At the RPBE//rev-vdW-DF2 level, Si₃H₈* + I* → SiH₃SiH₂SiH₂* + HI* on Si-terminated TaSi₂(101̄2) with an I precoverage of 6.5 per nm² (1.53 nm² cell) (remark: the surface itself rearranges; an adsorbed state may be short-lived; the barrier may be too high, as the path starts above the reactants' lowest state; the layer rearranges into a higher form than its reference, and a lower one may exist; the search may have missed a lower arrangement of the layer; a lower path, on which other bonds change too, may exist) shows an E_a of the reverse step, with the products adsorbed apart as the reference of 1.92 eV. According to rev-vdW-DF2, SiH₂I₂* → SiH₂I* + I* on Co/Si-terminated CoSi(100) with 3.4 preadsorbed CO per nm² (1.17 nm² cell) (remark: this method missed its lab check on clean surfaces' barriers) has an E_a of the reverse step, with the products adsorbed apart as the reference of 1.20 eV, an E_TS − E(gas-phase reactant) of -1.93 eV and a ΔΔE_TS (covered − clean, each vs. gas phase) of 0.47 eV. At the optB88-vdW//rev-vdW-DF2 level, the Al(CH₃)₃* → Al(CH₃)₂* + CH₃* step on Al-terminated θ-CuAl₂(001) at a pre-coverage of 2.2 Me2NCH2CH(Me)O per nm² (1.83 nm² cell, dmap: 1-dimethylamino-2-propoxide) (remark: the same calculation in rev-vdW-DF2 missed its lab check on clean surfaces' barriers; the surface itself rearranges; the layer rearranges into a higher form than its reference, and a lower one may exist; getting through the layer probably has a higher barrier) shows an E_a of the reverse step, with the products adsorbed apart as the reference of 0.87 eV. At the RPBE//rev-vdW-DF2 level, SiHCl₃(ads) → SiHCl₂(ads) + Cl(ads) on NiSi₂(111) (Si termination, Ni precoverage 15.6 nm⁻²) (1.15 nm² cell) (remark: a reactant or product has no intact minimum) shows an E_a of the reverse step, with the products adsorbed apart as the reference of 0.57 eV, an E_TS − E(gas-phase reactant) of -0.07 eV and a ΔΔE_TS (covered − clean, each vs. gas phase) of -1.17 eV. According to RPBE//rev-vdW-DF2, *CH₃CH₂I → *C₂H₅ + *I on CH₂CHCH₂*-precovered Ru(0001), 2.9 CH₂CHCH₂* nm⁻² (1.02 nm² cell) (remark: the program warned about an electronic state) has an E_a of the reverse step, with the products adsorbed apart as the reference of 1.43 eV and a ΔΔE_TS (covered − clean, each vs. gas phase) of 0.72 eV. At the optB88-vdW//rev-vdW-DF2 level, oxygen transfer to the surface (MoO₂* → MoO* + O*) on Si-terminated Mo₃Si(110) with an initial Si adatom density of 14.8 nm⁻² (1.35 nm² cell) (remark: the same calculation in rev-vdW-DF2 missed its lab check on clean surfaces' barriers; the surface itself rearranges; an adsorbed state may be short-lived; the layer has a lower arrangement that the search missed; the saddle has no imaginary mode on a rigid slab; a lower path, on which other bonds change too, may exist; the barrier may be too low, as DFT didn't follow the whole path) shows an E_a of the reverse step, with the products adsorbed apart as the reference of 1.50 eV. At the optB88-vdW//rev-vdW-DF2 level, the reaction Al(CH3)3* → Al(CH3)2* + CH3* on Al/Ni-terminated NiAl(110) precovered with 3.7 (Cp) per nm² (1.64 nm² cell) (remark: the same calculation in rev-vdW-DF2 missed its lab check on clean surfaces' barriers; an adsorbed state may be short-lived; the barrier may be too high, as the path starts above the reactants' lowest state; the saddle has no imaginary mode on a rigid slab; the saddle is mainly another motion than the bond's breaking) shows an E_a of the reverse step, with the products adsorbed apart as the reference of 0.88 eV. According to r2SCAN+rVV10//rev-vdW-DF2, the reaction Si2H6* → SiH3SiH2* + H* on Si-terminated IrSi(011) (axes b < a < c) precovered with 5.1 F per nm² (1.57 nm² cell) (remark: the same calculation in rev-vdW-DF2 missed its lab check on clean surfaces' barriers; a bond is so stretched that an adsorbate may be little more than its pieces) has an E_a of the reverse step, with the products adsorbed apart as the reference of 2.39 eV. According to r2SCAN+rVV10//rev-vdW-DF2, Si₃H₈* → SiH₃SiH₂SiH₂* + H* over Ni-terminated δ-Ni₂Si(100) (axes b < a < c) in the presence of 5.7 Cl per nm² (1.05 nm² cell) (remark: the same calculation in rev-vdW-DF2 missed its lab check on clean surfaces' barriers; an adsorbate has partly split) has an E_a of the reverse step, with the products adsorbed apart as the reference of 0.63 eV. At the r2SCAN+rVV10//rev-vdW-DF2 level, the reaction SiH2Cl2* → SiHCl2* + H* on Si-terminated MnP-type RhSi(011) (axes b < a < c) precovered with 8.8 Cl per nm² (1.58 nm² cell) (remark: the same calculation in rev-vdW-DF2 missed its lab check on clean surfaces' barriers; the layer rearranges into a higher form than its reference, and a lower one may exist; an adsorbed state may be short-lived) shows an E_a of the reverse step, with the products adsorbed apart as the reference of 1.40 eV. According to RPBE//rev-vdW-DF2, the dissociation of adsorbed HI into adsorbed H and I on Rh(111) with 3.0 preadsorbed CH₂CHCH₂ per nm² (1.01 nm² cell) (remark: the saddle is mainly another motion than the bond's breaking; the top lies below the separated reactants or products) has an E_a of the reverse step, with the products adsorbed apart as the reference of 1.77 eV. At the optB88-vdW//rev-vdW-DF2 level, H₂(a) → 2 H(a) over Ir(111) predosed with N to 5.8 atoms/nm² (1.03 nm² cell) (remark: the same calculation in rev-vdW-DF2 missed its lab check on clean surfaces' barriers; the saddle is mainly another motion than the bond's breaking) shows an E_a of the reverse step, with the products adsorbed apart as the reference of 0.78 eV and an E_TS − E(gas-phase reactant) of -0.04 eV. At the RPBE//rev-vdW-DF2 level, SiH₃CH₃(ads) → SiH₂CH₃(ads) + H(ads) on Si-terminated CoSi₂(111), CH₃-precovered at 5.4 nm⁻² (1.12 nm² cell) (remark: the surface itself rearranges; DFT didn't follow the whole path) shows an E_a of the reverse step, with the products adsorbed apart as the reference of 1.52 eV and an E_TS − E(gas-phase reactant) of 0.98 eV. At the rev-vdW-DF2 level, the decomposition of Si₃H₈* to SiH₃SiH₂* + SiH₃* on Cl-covered Ni/Si-terminated NiSi(111) at 6.9 Cl/nm² (1.16 nm² cell) (remark: this method missed its lab check on clean surfaces' barriers) shows an E_a of the reverse step, with the products adsorbed apart as the reference of 2.63 eV and an E_TS − E(gas-phase reactant) of 1.37 eV. At the r2SCAN+rVV10//rev-vdW-DF2 level, N₂O* dissociation to N₂* and O* on the Mo(110) surface at a Cp precoverage of 2.3 nm⁻² (1.75 nm² cell) (remark: the same calculation in rev-vdW-DF2 missed its lab check on clean surfaces' barriers) shows an E_a of the reverse step, with the products adsorbed apart as the reference of 3.29 eV and an E_TS − E(gas-phase reactant) of -3.45 eV. At the RPBE//rev-vdW-DF2 level, the reaction SiH3N(CH3)2* → N(CH3)2* + SiH3* on Si-terminated NbSi2(10-12) precovered with 13.7 Si per nm² (1.53 nm² cell) (remark: the surface itself rearranges; the layer rearranges into a higher form than its reference, and a lower one may exist; the layer has a lower arrangement that the search missed) shows an E_a of the reverse step, with the products adsorbed apart as the reference of 1.39 eV. At the r2SCAN+rVV10//rev-vdW-DF2 level, the reaction CH4* → CH3* + H* on Si-terminated tetragonal MoSi2(112) precovered with 6.5 CH3 per nm² (1.24 nm² cell) (remark: the same calculation in rev-vdW-DF2 missed its lab check on clean surfaces' barriers; the surface itself rearranges; the layer rearranges into a higher form than its reference, and a lower one may exist; an adsorbed state may be short-lived; the layer has a lower arrangement that the search missed; may include a further rebuilding of the surface) shows an E_a of the reverse step, with the products adsorbed apart as the reference of 1.33 eV.